Calculated properties

α-cristobalite SiO2(101) with 4.9 single silanols per nm², reaction O-Al(iBu)2* + H → O-Al(iBu)* + isobutane (ligand's removal by a hydrogen atom; following O-H* + Al(iBu)3 → O-Al(iBu)2* + isobutane; the grafted Al is bonded to one O and one OH of the surface), 1.63 nm² cell by RPBE//r2SCAN+rVV10 (remark: not checked against measurements; no other adsorption site was searched) -> energy change on reactant adsorption (adsorbed minus separated) 0.07 eV